Calculated properties

Crystal; Space group; Case; Functional; Remark; Result
Zn2TiO4; R-3; (21-31) surface, against: CdTe; r2SCAN+rVV10; -; "ionization potential (semilocal DFT) 7.43 eV; χ (semilocal DFT) 3.65 eV"
MgAl₂Te₄; I4̄, No. 82; (102) surface plane, atoms: as cut; r2SCAN+rVV10; -; "ionization potential (semilocal DFT) 5.47 eV; χ (semilocal DFT) 2.90 eV"
LiHoGe2Te4; Pbam; (010) surface, against: TiO2; r2SCAN+rVV10; "about 0.7 eV less on a face of like energy; 4f levels left out"; "ionization potential (semilocal DFT) 4.86 eV; χ (semilocal DFT) 3.86 eV"
Mg5O4(OH)F; P-3m1; (0001) surface, against: CdTe; r2SCAN+rVV10; -; "ionization potential (semilocal DFT) 8.95 eV; χ (semilocal DFT) 7.07 eV"
BaLa6O4(PO4)4; P-1; (-211) surface, against: InP; r2SCAN; -; "ionization potential (semilocal DFT) 6.72 eV; χ (semilocal DFT) 1.42 eV"
MnScReO7; P-3; (0001) surface; r2SCAN+U+rVV10; -; "ionization potential (semilocal DFT) 8.32 eV; χ (semilocal DFT) 5.61 eV"
ScRhTe; F-43m; (110) surface; r2SCAN+rVV10; -; "ionization potential (semilocal DFT) 3.66 eV; χ (semilocal DFT) 2.80 eV"
AgZn₂BSe₄; I4̄2m, No. 121; (102) surface plane; r2SCAN; -; "ionization potential (semilocal DFT) 5.59 eV; χ (semilocal DFT) 3.94 eV"
SrBi₂O₆; P3̄1m, No. 162; (0001) surface plane; r2SCAN+rVV10; about 1.9 eV more on a face of like energy; "ionization potential (semilocal DFT) 5.74 eV; χ (semilocal DFT) 3.96 eV"
Al₄Sb₂Te₃; Imm2, No. 44; (110) surface plane; r2SCAN+rVV10; -; "ionization potential (semilocal DFT) 5.05 eV; χ (semilocal DFT) 3.84 eV"
Li₃V₄O₁₂; P1̄, No. 2; (015̄) surface plane; r2SCAN+rVV10; "about 0.6 eV more on a face of like energy; a learned potential puts a cut that couldn't be used 0.10 J/m² lower"; "ionization potential (semilocal DFT) 6.63 eV; χ (semilocal DFT) 5.36 eV"
CaMgAl2Si2N6; Pc; (010) surface; r2SCAN; -; "ionization potential (semilocal DFT) 5.01 eV; χ (semilocal DFT) 0.72 eV"
ordered HgIn₀.₅Ga₀.₅AlS₄; P4̄, No. 81; (100) surface plane; r2SCAN+rVV10; about 0.7 eV less on a face of like energy; "ionization potential (semilocal DFT) 7.20 eV; χ (semilocal DFT) 4.81 eV"
CsMo6O16F5; C2; (001) surface; r2SCAN+rVV10; -; "ionization potential (semilocal DFT) 9.21 eV; χ (semilocal DFT) 6.34 eV"
Li₆TeS₂; Immm, No. 71; (101) surface plane; r2SCAN; -; ionization potential (semilocal DFT) 4.30 eV
ScClF₂; Cmcm, No. 63; (010) surface plane; r2SCAN+rVV10; -; "ionization potential (semilocal DFT) 8.73 eV; χ (semilocal DFT) 4.34 eV"
mercury(II) metavanadate; Ccce, No. 68; (010) surface plane; r2SCAN+rVV10; -; "ionization potential (semilocal DFT) 8.55 eV; χ (semilocal DFT) 7.23 eV"
Tl(SO₄)F; C2/c, No. 15; (110) surface plane; r2SCAN+rVV10; about 1.2 eV less on a face of like energy; "ionization potential (semilocal DFT) 9.53 eV; χ (semilocal DFT) 7.04 eV"
Al2Te2Se; Cc; (10-1) surface, atoms: as cut; r2SCAN+rVV10; -; "ionization potential (semilocal DFT) 5.79 eV; χ (semilocal DFT) 3.34 eV"
Ba₂(PO₄)Br; Pbcm, No. 57; (010) surface plane; r2SCAN+rVV10; -; "ionization potential (semilocal DFT) 6.35 eV; χ (semilocal DFT) 1.35 eV"
ZnAu3O4; R-3m; (0001) surface; r2SCAN+rVV10; a learned potential puts a cut that couldn't be used 0.35 J/m² lower; "ionization potential (semilocal DFT) 6.32 eV; χ (semilocal DFT) 5.66 eV"
Ni₆Mo₂Sb₂O₁₇; R32, No. 155; (0001) surface plane; r2SCAN+U+rVV10; -; "ionization potential (semilocal DFT) 8.70 eV; χ (semilocal DFT) 6.59 eV"
CaAlGeN₃; P2₁, No. 4; (101) surface plane; r2SCAN; -; "ionization potential (semilocal DFT) 5.28 eV; χ (semilocal DFT) 1.45 eV"
ordered Rb₀.₅Na₀.₅ScO₂; P6₃/mmc, No. 194; (0001) surface plane; r2SCAN; -; "ionization potential (semilocal DFT) 1.16 eV; χ (semilocal DFT) -3.05 eV"